| crystal | symmetry | case | functional | result |
|---|---|---|---|---|
| TaPt9Ga2 | #123 | neutral vacancy on the Ga sublattice, 24-atom cell | DFT-PBEsol | density of states within about 0.4 eV of the Fermi level 0.552 states/eV per atom |
| CrHfCN | #156 | - | r2SCAN+rVV10 | density of states within about 0.4 eV of the Fermi level 0.217 states/eV per atom; spin polarisation near the Fermi level 51.23 %; largest spin moment on one atom 2.573 μB |